DFT results

Sb5 cluster on Ir(111), lowest flat-lying form / r2SCAN+rVV10 (remark: the program warned about an electronic state) / minimum intra-cluster Sb-Sb bond length 3.20 angstrom / minimum distance to surface Ir atoms 2.56 angstrom / cluster net charge from Bader analysis 2.50 e / Σm_Hirshfeld over the cluster atoms (spin only) 0.0 μ_B / binding energy of the cluster to the surface, relative to the free cluster in the same frozen geometry (positive if bound) 18.73 eV
2-atom antimony cluster adsorbed on the hydrogen-passivated 4H-SiC(0001) surface (one H per outermost Si), lowest flat-lying form / r2SCAN+rVV10 / minimum intra-cluster Sb-Sb bond length 2.48 angstrom / minimum distance to surface H atoms 3.23 angstrom / cluster net charge from Bader analysis 0.03 e / Σm_Hirshfeld over the cluster atoms (spin only) 0.0 μ_B / binding energy of the cluster to the surface, relative to the free cluster in the same frozen geometry (positive if bound) 0.22 eV